{"formula": "monoclinic ZrO2", "sg": "P21/c", "case": "Si on Zr's site next to a vacancy of O, charge +2, on the O site with 4 Zr at 2.15 to 2.27 Å and the O site with 3 Zr at 2.05 to 2.16 Å, atom: Zr with 6 O at 2.02 to 2.24 Å, 2.2 Å from the defect", "xc": "r2SCAN", "ground-state q_Bader(Zr) [e]": 2.63, "Bader charge difference Δq of Zr (defective minus pristine crystal) [e]": -0.03}
{"formula": "a-InGaZnO4 (6.9 OH/nm²)", "case": "Zr atom (bonded to 3 N and 5 C, and to O of the surface) of intact adsorbed ZrCp(NMe2)3, surface concentration Γ = 0.86 nm⁻²", "xc": "r2SCAN on r2SCAN+rVV10 geometries", "remark": "one small patch, and a learned potential made the glass; the surface is metastable, as it has a lower form; at best metastable, as a reacted form is lower", "Bader atomic charge q(Zr) in the electronic ground state [e]": 2.35, "final-state Bader charge of Zr, including the core-hole charge [e]": 2.20, "increase in the adsorbate's Bader electron population with the core hole (an overestimate of the charge transfer)": 0.25}
{"formula": "HfZrO4", "sg": "Pc", "case": "vacancy on the hafnium sublattice, defect with net charge -2 in the polar orthorhombic polymorph, (001) planes occupied alternately by hafnium and zirconium", "xc": "r2SCAN", "Bader charge of one Zr atom 3.3 Å from the defect center [e]": 2.66, "3-atom average of the Zr net atomic charge (Bader) at 3.4 Å from the defect center [e]": 2.66, "2-atom average of the Hf net atomic charge (Bader) at 3.5 Å from the defect center [e]": 2.65, "2-atom average of the O net atomic charge (Bader) at 3.6 Å from the defect center [e]": -1.31, "Bader charge of one Hf atom 3.9 Å from the defect center [e]": 2.61}
{"formula": "RuAl", "sg": "Pm-3m", "case": "Zr on Al's site at the antiphase boundary on (112), with a shift of 1/2[11-1], after sliding sideways from the ideal structure", "xc": "r2SCAN", "Bader charge of Zr at the site nearest the fault plane [e]": 1.40, "d_NN(Zr), site closest to fault plane [Å]": 2.591, "net atomic charge of Zr from Bader analysis, far from the fault [e]": 1.59, "shortest interatomic distance to Zr at a site far from the fault [Å]": 2.654, "ΔV_rel at a site remote from the fault plane [Å³]": 8.7}
{"formula": "a-SiO2 (4.1 OH/nm²)", "case": "Zr atom (in C8H26N4Zr; bonded to 4 N, and to 2 O of the surface) of reacted Zr(NMe2)4 (turned into C8H26N4Zr (with H2 from the slab, on O)), surface concentration Γ = 0.69 nm⁻²", "xc": "r2SCAN on r2SCAN+rVV10 geometries", "remark": "one small patch, and a learned potential made the glass; the surface is metastable, as it has a lower form; other products may be lower", "Bader atomic charge q(Zr) in the electronic ground state [e]": 2.45, "final-state Bader charge of Zr, including the core-hole charge [e]": 2.39, "increase in the adsorbate's Bader electron population with the core hole (an overestimate of the charge transfer)": 0.25}
{"formula": "one Zr atom on unsupported monolayer h-BN with a di-vacancy defect", "case": "adatom at its binding site", "xc": "r2SCAN+rVV10", "QTAIM charge of Zr [e]": 1.60, "Hirshfeld magnetic moment of Zr [Bohr magnetons]": 1.21, "N↑ − N↓ [Bohr magnetons]": 2, "minimum Zr–N separation [Å]": 2.04, "minimum Zr–B separation [Å]": 2.43}
{"formula": "SiC", "sg": "F-43m", "case": "zirconium on a silicon site at a coherent twin boundary (CTB) on (111), rotation-type twin, total supercell charge 0", "xc": "r2SCAN", "Bader charge of Zr at the site nearest the fault plane [e]": 2.03, "d_NN(Zr), site closest to fault plane [Å]": 2.103, "net atomic charge of Zr from Bader analysis, far from the fault [e]": 2.02, "shortest interatomic distance to Zr at a site far from the fault [Å]": 2.107, "ΔV_rel at a site remote from the fault plane [Å³]": 10.9}